Computed values

LiMgH3 in R3c by r²SCAN (remark: the crystal is unstable) -> energy to give off H2 0.75 eV per molecule
Be₃SiB₂ in P4₂/nmc by HSE06 -> calculated band gap 0.42 eV
Cr₅Sn in P3̄m1, double counting: fixed, bands: pbesol, kelvin: 600 by PBEsol+DMFT at 600 K with a fixed double counting, paramagnetic -> paramagnet's gap by DMFT 0.0 eV, mass enhancement by DMFT 1.57, electronic heat capacity coefficient γ by DMFT, per formula unit 20.3 mJ/(mol K²), paramagnet's largest lasting local moment along one axis by DMFT 0.75 μB, largest instantaneous local moment along one axis by DMFT 2.15 μB
ordered Mg₀.₅Cd₀.₅As₄ in P1̄ by r²SCAN+rVV10 -> bulk modulus 53 GPa
Mg₃Mo in P4/nmm by r²SCAN -> net magnetic moment 0.00 μB per atom
Mo₂SiO₅ in R32 by r²SCAN -> density 5.27 g/cm³, energy above competing phases 38 meV/atom, cohesive energy 6.05 eV/atom, states at Fermi level 0.06 per eV per atom
La₄Mn₃ZnSi₄B₁₂ in C222 by r²SCAN -> largest atomic moment 3.60 μB, magnetisation 0.00 T, size of the spin polarisation at Fermi level 0.00 %, lead of parallel spins over the best other order -118.9 meV per magnetic atom
Cu₃In₂Ga₃P₂S₆(110) slab in I4̄2m by r²SCAN+rVV10 -> surface energy 0.70 J/m²
Cr₂OsO₆ in P4₂/mnm by r²SCAN -> volume 10.1 Å³ per atom
Ta₃N₃SeS₂ in C2/m by B3LYP -> calculated band gap 1.70 eV
Pb₃Mg₂O₈ in C2/m by HSEsol -> volume 13.2 Å³ per atom
Ni2Pd3Au in Amm2 by r²SCAN -> formation energy -0.02 eV per atom
Mn₂₂GaB₆(100) slab in F4̄3m by r²SCAN -> surface energy 2.13 J/m²
TiTcO₄(201̄) slab in C2/m by r²SCAN -> surface energy 1.00 J/m²
rutile MoO₂ in P4₂/mnm by r²SCAN+U -> shear modulus 100 GPa, Young's modulus 263 GPa
Cu₂SnO₅ in C2/c by r²SCAN+rVV10 -> formation energy -1.06 eV per atom
Ag₃Al in Pm3̄m, no spin by r²SCAN -> formation energy -0.02 eV per atom
Ba2SnO3 in P21/c by r²SCAN -> volume 21.1 Å³ per atom
FrK2As in P-3m1 by r²SCAN -> volume 42.3 Å³ per atom
Li₃WO₄(OH) in Cc, (021) face by r²SCAN -> surface energy 0.62 J/m²
SbSe2 in C2/m by r²SCAN+rVV10 -> formation energy -0.18 eV per atom
BaLaFe₃O₇ in P2₁ by r²SCAN+U -> volume 15.4 Å³ per atom
In3SbS4 in C2/m by r²SCAN+rVV10 -> volume 26.2 Å³ per atom
Ga₂HfO₃ in P2₁/c by r²SCAN -> volume 13.3 Å³ per atom